* In2AlGaN3As in Cm: r2SCAN cell parameter a 13.33 Å, lattice parameter b 3.406 Å, c 6.190 Å, theoretical density 5.835 g/cc, average nearest-neighbor distance ⟨dNN⟩ 2.063 Å, angle between the a and c axes of the conventional cell 116.2 deg